formula & symmetry & functional & energy at which direct absorption first reaches 1 per micrometre [eV] & theoretical absorption edge offset above E$_g$ [eV] & energy at which direct absorption first reaches 10 per micrometre [eV] & α$_{dir}$(589 nm) [per μm] & photovoltaic efficiency limit of a 0.5 μm film from direct optical transitions [%] \\
\hline
RbTlZnBr$_4$ & P2$_1$/m, no. 11 & r2SCAN+rVV10 shifted to the HSE06 gap & 4.88 & 0.13 & 5.14 & 0.00 & 0.0 \\